First-principles data

| crystal | space group | method | formation enthalpy [eV per atom] |
|---|---|---|---|
| HfZr3N4 | P-6m2 | PET-OMAD-S (machine-learned potential) | -1.9 |